DFT results

When the etch step (*Si)2(*SiF)Si• + CH2F2(g) → (*Si)2(*SiF)SiF + CH2F(g) (the dangling bond taking F from CH2F2) on F-terminated Si(100)-(2×1) (one F per dimer atom) (in-plane cell area of 1.18 nm²) is calculated with HSE06-D3(BJ)//r2SCAN+rVV10 (remark: its electronic state is in doubt; its k-points omit Γ, so the gap may be too wide), the computed thin-slab bandgap (transition state, surface states included) is 0.31 eV.
When the etch step (*O)2SiF2 + CHF3(g) → (*O)SiF3 + *OCHF2 (CHF3 breaking the Si-O back bond; once the site has reacted with 1 HF) on a-SiO₂ with 4.1 surface OH sites per nm² (fourfold-coordinated Si, initially 1.57/1.58 Å from its F neighbors and 1.60/1.61 Å from its O neighbors, 1.61 Å bond dissociates, 1.45 nm² simulation cell) is calculated with HSE06-D3(BJ)//r2SCAN+rVV10 (remark: one patch of a glass that a learned potential made; one site of one small amorphous model; the surface is metastable, as it has a lower form), the computed HOMO–LUMO gap of the thin slab before the step, including surface states is 7.42 eV, the energy of the highest occupied state of the initial slab, referenced to vacuum is -8.96 eV, the slab conduction band minimum (CBM) including surface states, relative to vacuum, before reaction is -1.54 eV and the computed band gap of the thin slab with adsorbed products, including surface states is 7.48 eV.